{"compound": "Mg2AlGa3O8", "space_group": "R-3m", "system": "shear strain of +4.5% between the [11-20] and [1-100] directions", "method": "r2SCAN", "total (electronic + ionic) dielectric constant": 9.2}
{"compound": "ordered Mg0.5Cd0.5Se", "space_group": "P-4m2", "system": "+1.5% (100) biaxial strain", "method": "PBEsol", "remark": "doubtful", "total (electronic + ionic) dielectric constant": 9.1}
{"compound": "Ca2H3Br", "space_group": "P-3m1", "method": "r2SCAN", "total (electronic + ionic) dielectric constant": 13.4}
{"compound": "Ba3V2O8 (barium orthovanadate)", "space_group": "R-3m", "system": "under 12 GPa pressure", "method": "PBEsol", "total (electronic + ionic) dielectric constant": 16.4, "expt.": "Ba3V2O8 (R-3m) at ambient pressure: static permittivity = 11 (ceramic, at microwave frequency)"}
{"compound": "CsLi2SbBr6", "space_group": "R-3", "method": "r2SCAN", "total (electronic + ionic) dielectric constant": 10.5}
{"compound": "orthorhombic barium disilicide", "system": "uniaxial [010] strain of -3%", "method": "PBEsol", "remark": "doubtful", "total (electronic + ionic) dielectric constant": 20.4}
{"compound": "Ba2CN2Cl2", "space_group": "C2/m", "method": "SG4", "total (electronic + ionic) dielectric constant": 8.1}
{"compound": "BaCdOSe", "space_group": "P63mc", "method": "PBEsol", "total (electronic + ionic) dielectric constant": 11.9}
{"compound": "K2NaH2F", "space_group": "Cmcm", "method": "r²SCAN+D4", "total (electronic + ionic) dielectric constant": 21.6}
{"compound": "LiCdPSe4", "space_group": "I-4", "method": "r2SCAN", "total (electronic + ionic) dielectric constant": 8.6}
{"compound": "ordered CdS0.8Te0.2", "space_group": "I-4", "method": "PBEsol", "remark": "doubtful", "total (electronic + ionic) dielectric constant": 10.6}
{"compound": "NaRa2O6Br", "space_group": "Fm-3m", "method": "r2SCAN", "total (electronic + ionic) dielectric constant": 11.6}
{"compound": "ZnTiF6 (zinc hexafluorotitanate)", "space_group": "Fm-3m", "system": "+3% (001) biaxial strain, out-of-plane dimension fixed", "method": "PBEsol", "total (electronic + ionic) dielectric constant": 13.1}
{"compound": "Cs2KRbAu2P2", "space_group": "Pm", "method": "r2SCAN", "remark": "doubtful", "total (electronic + ionic) dielectric constant": 13.0}
{"compound": "NaCd2GaSe4", "space_group": "I-42m", "method": "r2SCAN", "total (electronic + ionic) dielectric constant": 9.1}
{"compound": "Rb2NaRhI2Br4", "space_group": "C2/m", "method": "PBEsol", "total (electronic + ionic) dielectric constant": 7.9}
{"compound": "Na2CuTaS4", "space_group": "I-42m", "method": "PBEsol", "total (electronic + ionic) dielectric constant": 8.7}
{"compound": "ZnInGaSe4", "space_group": "I-4", "method": "PBEsol", "remark": "doubtful", "total (electronic + ionic) dielectric constant": 11.6}
{"compound": "ZrSiO4", "space_group": "I41/amd", "method": "r2SCAN", "total (electronic + ionic) dielectric constant": 12.4, "expt.": "static permittivity = 12.5 (zircon)"}
{"compound": "La4S2TeSeH4", "space_group": "C2/m", "method": "PBEsol", "total (electronic + ionic) dielectric constant": 15.1}
{"compound": "KRbAg2O4", "space_group": "Amm2", "system": "under 2.5 GPa pressure", "method": "r2SCAN", "total (electronic + ionic) dielectric constant": 6.6}
{"compound": "Be6S5O", "space_group": "P31m", "system": "+0.8% (0001) biaxial strain", "method": "PBEsol", "total (electronic + ionic) dielectric constant": 8.0}
{"compound": "Ba2SrLa3N3O3", "space_group": "Cm", "method": "PBEsol", "remark": "doubtful: it relaxed to a cell whose proportions differ from the given one's by over 8%", "total (electronic + ionic) dielectric constant": 48.3}
{"compound": "KZn2BO3Cl2", "space_group": "R32", "method": "r2SCAN", "total (electronic + ionic) dielectric constant": 5.0}